At the r2SCAN+rVV10 level, the (11$\bar{2}$0) GaAl$_3$AsSb$_3$ surface (R3m) (4.3 Å film) shows an electron affinity of 3.69 eV. According to PBEsol+D3(BJ), the (11-20) surface of CdZnS2 (R3m) (8.0 Å film) has an electron affinity of 4.18 eV.